MoRu5 (space group Amm2, no. 38), Nb incorporated on the Mo sublattice (NbMo), 1 in 6 by hybrid DFT (HSE06) → substitution energy -0.35 eV